First-principles data

| Formula | Case | Functional | Remark | Electron work function [eV] |
|---|---|---|---|---|
| HfZr2Rh3 | (001)-oriented film, ~15 Å thick, indexed on the ordered crystal's axes, outermost Rh replaced by Ir | HISS | doubtful | 4.13 |